Computed values

| Formula | Case | Functional | Remark | Highest recoil energy among the slab's oxygen atoms [eV] | Highest recoil energy among the slab's hafnium atoms [eV] |
|---|---|---|---|---|---|
| monoclinic-phase HfO2(-111) without adsorbates | one impact of a neutral 25 eV Kr atom, 0° incidence, aim 0.1 Å from the highest Hf atom, line of flight 1.69 Å from O at 0 Å and 0.10 Å from Hf at −0.9 Å relative to the top, T_slab = 0 K | r2SCAN molecular dynamics | the total energy wasn't well conserved; one trajectory, not a mean | 3.12 | 14.47 |